DFT results

Within DD-RSH-CAM, Mg4O3F2 (space group C2/m) is found to have a computed Eg^dir of 9.095 eV.
Cd2Cs2SSe2 (space group #12) (biaxially strained by +2% in the (100) plane) was studied in GW (G0W0 from r2SCAN), where its computed Eg^dir equals 2.653 eV.
N2O2S3 (space group #15) (under 4 GPa pressure) was studied in HSE06+D3(BJ), where its computed Eg^dir equals 2.085 eV.
Within HSE, Be2CuGaSe4 (space group #121) is found to have a computed Eg^dir of 2.813 eV.
Hf3O8Si (space group #215) was studied in GGA-PBEsol, where its computed Eg^dir equals 4.327 eV.
InGaOSe2 (space group Cc) was studied in DSH, where its computed Eg^dir equals 3.116 eV.
Within DD-RSH-CAM, yttrium orthoaluminate (space group #148) is found to have a computed Eg^dir of 8.211 eV.
Experimentally, unstrained ZnS (zincblende, F-43m) has a band gap of 3.8 eV (direct). zinc(II) sulfide (space group #156) (biaxially strained by -1% in the (11-20) plane) was studied in PBEsol+D3, where its computed Eg^dir equals 2.294 eV.